DFT (PBEsol) run on SnSi2 (P-3m1) finished: ΔE_f = 0.18 eV per atom
SevenNet-l3i5 (machine-learned potential) run on TaAl2 (Cmmm) finished: ΔE_f = -0.32 eV per atom
SevenNet-0 (machine-learned potential) run on Hf6ZrC7 (R-3m) finished: ΔE_f = -0.98 eV per atom
optB88-vdW run on potassium hexachloroniobate(V) (F-43m) finished: ΔE_f = -1.75 eV per atom